Calculated properties

Task: estimate the optB88-vdW//rev-vdW-DF2 result for the reaction NbH3Cp2(g) + 2 SiHCl3(g) + 3/2 H2(g) → NbSi2(s) + 2 CpH(g) + 6 HCl(g) (remark: this method missed its lab check, putting depositions too far uphill).
Answer: electronic reaction energy 4.55 eV, reaction free energy with each gas at 1 bar (200 °C) 2.14 eV, reaction free energy with each gas at 1 bar (300 °C) 1.63 eV and reaction free energy with each gas at 1 bar (400 °C) 1.14 eV

Q: What does rev-vdW-DF2 give for the reaction 3 AlH3(N(CH3)3)(g) + IrF6(g) → Ir(s) + 3 AlHF2(g) + 3 N(CH3)3(g) + 3 H2(g) (remark: this method missed its lab check, putting depositions too far uphill)?
A: The electronic reaction energy is -12.55 eV, the reaction free energy with each gas at 1 bar (200 °C) is -16.22 eV, the reaction free energy with each gas at 1 bar (300 °C) is -16.93 eV and the reaction free energy with each gas at 1 bar (400 °C) is -17.63 eV.

Task: estimate the RPBE//rev-vdW-DF2 result for the balanced reaction WF6(g) + 6 SiH(CH3)3(g) ⟶ W(s) + 3 H2(g) + 6 SiF(CH3)3(g) (remark: this method missed its lab check, putting depositions too far uphill).
Answer: electronic reaction energy -4.98 eV, reaction free energy with each gas at 1 bar (200 °C) -6.17 eV, reaction free energy with each gas at 1 bar (300 °C) -6.39 eV and reaction free energy with each gas at 1 bar (400 °C) -6.63 eV

Task: estimate the r2SCAN+rVV10//rev-vdW-DF2 result for the reaction Co(Me-amd)2(g) → Co(s) + 2 C2H4(g) + 4 HCN(g) + 3 H2(g) (Me-amd: N,N'-dimethylacetamidinate) (remark: this method missed its lab check, putting depositions too far uphill).
Answer: electronic reaction energy 7.74 eV, reaction free energy with each gas at 1 bar (200 °C) 1.28 eV, reaction free energy with each gas at 1 bar (300 °C) 0.16 eV and reaction free energy with each gas at 1 bar (400 °C) -0.96 eV